Computed values

## AcHO in P4$_{2}$/mmc, no. 131
r2SCAN+D4 results
net magnetization: 0.00 μ_B/atom

## Cs$_{2}$CuMoCl$_{6}$ in Fm-3m, no. 225
HSE06 results
E$_{f}$: -1.44 eV atom⁻¹

## CsTaTe3 in P63/mmc
r2SCAN+rVV10 results
charge-current spin polarization P$_{j}$ (majority spin positive): 0.0 %
Fermi velocity (RMS average): 1.90 10⁵ m/s
minimum plasma frequency over all directions: 1.01 eV
bulk resistivity times mean free path, ρ$_{0λ}$: 103.9 10⁻¹⁶ Ω m²
product of bulk resistivity and mean free path along the most favourable axis: 78.7 10⁻¹⁶ Ω m²
resistivity scaling figure of merit ρ$_{0}$ × λ (worst axis): 123.8 10⁻¹⁶ Ω m²

## thortveitite-type Cd2As2O7 in C2/m
HSE06 results
calculated bandgap energy: 3.69 eV